DFT results

At the BEEF-vdW level, VAu2 in Cmcm, No. 63 (-3% uniaxial strain along [100]) shows a magnetic moment per atom of 0.00 Bohr magnetons per atom.
At the DFT (PBEsol) level, Sc3AsS3 in P21/m, No. 11 (remark: without LO-TO splitting) shows an ω_max(Γ) of 375 1/cm.
At the hybrid DFT (HSE06) level, SbB3P3As in Cm, No. 8 (on the lattice of AlB3P3As) shows a calculated band gap of 0.00 eV.
According to PET-OMat-S (machine-learned potential), Pd2PtFe5 in Cmmm, No. 65 has a lowest zone-center optical phonon frequency (negative if imaginary) of 49.20 1/cm.
At the MACE-MPA-0 (machine-learned potential) level, Ge5Si7C4 in Pm, No. 6 (+2% uniaxial strain along [001]) shows an average volume per atom of 15.7 Å3/atom.
According to DFT (PBEsol), Rb2CdPbTe4 in I-42m, No. 121 has an average volume per atom of 35.3 Å3/atom.
According to MACE-MPA-0 (machine-learned potential), Mg3Sn2Se2Te3 in C2/m, No. 12 has a B0 of 39 GPa.
According to DFT (r2SCAN), Zr5CdPb3 in P63/mcm (+1% biaxial strain in the (0001) plane) has an average volume per atom of 23.1 Å3/atom.
At the r2SCAN+rVV10 level, SnPbCd2Br4I4 in P-1 shows a distance from tin to the furthest atom in its first coordination sphere of 3.192 Å.
According to r2SCAN+rVV10, Fe3Pt2 in I4/mmm, No. 139 has a density of electronic states g(E) within roughly 0.2 eV on either side of the Fermi level of 0.646 states/eV per atom, an electron spin polarization in an energy window around EF of -60.41 % and a largest on-site spin moment of 3.026 μ_B.
According to PET-MAD-S 1.6 (machine-learned potential), CaYPd2Sn2 in P-3m1, No. 164 has an E_form of -0.88 eV/atom.
According to DFT (LDA), MnRuGe in P63/mmc (remark: doubtful: the cell is unstable against strain in DFT) has an elastic tensor component C11 of 241.3 GPa, an elastic tensor component C12 of 362.7 GPa, an elastic tensor component C13 of 103.9 GPa, an elastic tensor component C33 of 415.8 GPa and an elastic tensor component C44 of 20.65 GPa.
At the MACE-MPA-0 (machine-learned potential) level, TiMoNbO6 in P-31c, No. 163 (remark: not the ground state) shows an average volume per atom of 11.9 Å3/atom.
At the hybrid DFT (HSE06) level, Cs2KHSe2O8 in C2/m, No. 12 shows a calculated band gap of 6.09 eV.
At the DFT (LDA) level, TiP-type HfAs in P63/mmc, No. 194 (+3% biaxial strain in the (0001) plane) shows an average volume per atom of 19.5 Å3/atom.
At the MACE-MPA-0 (machine-learned potential) level, Au8In2Bi in P-1, No. 2 (remark: doubtful) shows a lowest zone-center optical phonon frequency (negative if imaginary) of 20.45 1/cm.